Within HSE06 hybrid DFT, Ga on Al's site next to Hf on Al's site in α-Al2O3 [R-3c] (charge 0, spin 1/2, about C3 symmetry, nucleus: Hf with 6 O at 2.04 to 2.09 Å, part of the defect, 2.67 Å from the atom with the most spin) (remark: hardly checked against measurements for such a metal; this charge is never the stable one; the orbital term is left out, and may be large; the isotropic part lacks core polarization) is found to have an isotropic hyperfine coupling constant of ¹⁷⁷Hf of 37.0 MHz and a dipolar ¹⁷⁷Hf hyperfine coupling constant T (A∥ = a_iso + 2T) of 5.90 MHz.
Within r2SCAN meta-GGA, nitrogen diffusion in the Ru lattice (remark: this method missed its lab check) is found to have an excess energy of N on a substitutional site over the most favorable N configuration there of 1.59 eV and an energy of interstitial N above the most favourable N configuration there of 0.00 eV.
Within DD-PBE0 on r2SCAN geometries, In_i in amorphous CaMgSi2O6 (averaged over the lowest-energy site in each cell) (remark: not checked against measurements; a learned potential made the glass) is found to have a (3+/+) level relative to the valence band maximum of 4.28 eV and a (+/0) level relative to the valence band maximum of 6.00 eV.
Within r2SCAN+rVV10, the reaction O-SiH2(NEt2)* + N2H4 → O-SiH2(NHNH2)* + HNEt2 (co-reactant's ligand exchange; following O-H* + SiH2(NEt2)2 → O-SiH2(NEt2)* + HNEt2; the grafted Si is bonded to one O of the surface) on (101) surface of α-cristobalite SiO2 with 4.9 Q³ silanols per nm² (cell area 1.63 nm²) is found to have an E_HOMO − E_vac of the slab before the reaction step of -6.24 eV, a pre-reaction slab LUMO (vs. vacuum) of -1.05 eV, a post-reaction HOMO level of the slab relative to E_vac (any gaseous by-product removed) of -7.02 eV and an energy of the slab's lowest unoccupied state relative to the vacuum level after reaction and removal of any gas-phase product of -0.93 eV.
An O atom (bonded to 1 In and 3 Zn at 1.98 to 2.17 Å) in amorphous In-Zn oxide (In:Zn = 1:2) (defect-free, quenched sample 7) was studied in HSE06 on r2SCAN geometries (remark: such values missed their lab check; a learned potential made the glass; the sign means little, as η is near 1), where its ¹⁷O quadrupolar coupling constant C_Q equals 3.06 MHz.
Within r2SCAN meta-GGA, an ordered alloy with Bi on 1 of 8 As sites in GaAs [F-43m] (neutral Ga8As7Bi cell of symmetry F-43m, in tension along [111], other stresses relaxed) is found to have a ΔV/V0 at 1% tensile strain of 0.7 %, a ΔV/V0 at 2.5% tensile strain of 1.7 %, a ΔV/V0 at 5% tensile strain of 3.5 %, a ΔV/V0 at 7.5% tensile strain of 5.3 %, a ΔV/V0 at 10% tensile strain of 7.4 % and a ΔV/V0 at 12.5% tensile strain of 9.5 %.
Within HSE06 hybrid DFT, Cr replacing Al in aluminium arsenide (total magnetic moment 3 μB for q = 0 and 4 μB for q = -1) (remark: such energies were too low in their lab check) is found to have a vertical photoluminescence energy for electron capture at charge 0 of 0.91 eV, a vertical photoionization energy for electron emission from charge state -1 of 1.29 eV, a classical (Franck-Condon) emission energy for radiative hole capture at charge -1 of 0.79 eV and a Franck-Condon photoionization energy for hole release from charge 0 of 1.17 eV.
the reaction Rh(Me-amd)(CO)2* → Rh(Me-amd)(CO)* + CO* on Rh(111) precovered with 11.4 Al per nm² (1.57 nm² cell, Me-amd: N,N'-dimethylacetamidinate) was studied in harmonic transition-state theory on optB88-vdW//rev-vdW-DF2 (remark: the same calculation in rev-vdW-DF2 missed its lab check on clean surfaces' barriers; the layer has a lower arrangement that the search missed; the barrier may be far too high, as the path may not begin at the reactant's lowest pose; the surface itself rearranges; the search may have missed a lower arrangement of the layer; only an estimate, as no saddle converged; may be too fast, as any rise to the separated fragments isn't counted), where its log10 of the reactive sticking probability at 300 °C equals 0.0.
AlH(CH3)2* → AlH(CH3)* + CH3* on Al/Sc-terminated Al3Sc(111) with 10.3 Sc/nm² preadsorbed (supercell area of 1.16 nm²) was studied in optB88-vdW//rev-vdW-DF2 (remark: the same calculation in rev-vdW-DF2 missed its lab check on clean surfaces' barriers; the program warned about an electronic state; further bonds break past the saddle), where its transition-state level on the energy profile, with the gas-phase reactant as zero equals -2.49 eV.
Mg on Hf's site next to interstitial H in monoclinic HfO2 [P21/c] (net spin 1 μB at charge -2 and 0 μB at charge -3, in a metastable form at charge -2) was studied in DD-r2SCAN (remark: one charge is never the lowest (negative U); the pair isn't bound at some charges; one vibration describes it poorly; the host also self-traps holes; such values missed their lab check), where its emission FWHM at 0 K for hole capture in charge state -3 equals 0.50 eV.
Within HSE06 hybrid DFT, Sc replacing Ga in gallium monophosphide is found to have a shortest Sc–P bond length, q = 0 of 2.48 angstrom and an off-center displacement of Sc (charge state 0) of 0.12 angstrom.
The reaction HBr(g) → Br(surface) + 1/2 H2(g) on molybdenum (211) surface, bare before adsorption, with 2.1 × 10¹⁴ Br atoms/cm² adsorbed (0.97 nm² supercell) was studied in r2SCAN+rVV10 (remark: this method missed its lab check; its electronic state is in doubt; r2SCAN+rVV10's magnetism here may be an artefact), where its mean energy of reaction for building up this coverage from zero equals -2.79 eV.
An O atom (bonded to 2 In and 2 Zn; 3.35 Å from the defect) at interstitial H (charge +1; as a hydroxyl; nearest metals In at 2.6 Å, In at 2.7 Å, In at 2.7 Å, Zn at 2.8 Å and In at 2.9 Å) in amorphous In-Zn oxide (In:Zn = 2:1) was studied in r2SCAN meta-GGA (remark: not checked against measurements; a learned potential made the glass; includes a lasting rearrangement of the glass; without the cell's charged background, about 0.2 eV higher per unit of positive charge; with the core hole its sign may differ), where its O 1s BE shift (initial state only) vs. mean O BE of the defect-free film equals -0.04 eV and its defect-induced initial-state shift in the O 1s binding energy of the same atom equals -0.07 eV.
C on Si's site next to Mg on Si's site in beta-Si3N4 [P63/m] (in its lowest form at each charge) was studied in HSE06 hybrid DFT (remark: the supercell may bias an open shell's anisotropy; not checked against measurements), where its (-1/-2) charge transition level above the VBM at -1.5% hydrostatic volume change equals 2.215 eV, its (-1/-2) charge transition level above the VBM at +1.5% hydrostatic volume change equals 2.196 eV, its (-1/-2) charge transition level above the VBM at -2% biaxial strain in the (001) plane equals 2.093 eV, its (-1/-2) charge transition level above the VBM at +2% biaxial strain in the (001) plane equals 2.299 eV, its (-1/-2) charge transition level above the VBM at -1% strain under uniaxial stress along [100], most favorable defect orientation equals 2.193 eV and its (-1/-2) charge transition level above the VBM at +1% strain under uniaxial stress along [100], most favorable defect orientation equals 2.230 eV.
Within HSE06 on r2SCAN geometries, an O atom (bonded to 2 In and 2 Zn at 2.07 to 2.15 Å) in amorphous mixed oxide of indium, gallium and zinc in the atomic proportions 4:1:1 (non-defective cell, melt-quench realization 7) (remark: such values missed their lab check; a learned potential made the glass) is found to have a ¹⁷O quadrupolar coupling constant C_Q of -2.11 MHz.
Within B2GP-PLYP-D3(BJ)//ωB97X-D3(BJ), the gas-phase dissociative ionization e⁻ + Ti(OMe)3(SMe) → Ti(OMe)3 + SMe⁺ (rearranged) + 2 e⁻ (remark: not checked against measurements) is found to have a reaction threshold energy from thermochemistry at 0 K of 10.94 eV.